Simulation summary

Task: estimate the r²SCAN result for Na$_{4}$HoNp$_{3}$N$_{8}$ in C2/m, #12.
Answer: total spin moment without the 4f contribution (with SOC) 1.80 μB per formula unit

Task: estimate the r²SCAN result for Pr$_{5}$Sn$_{3}$ in P6$_{3}$/mcm, #193.
Answer: total spin moment without the 4f contribution (with SOC) 0.78 μB per formula unit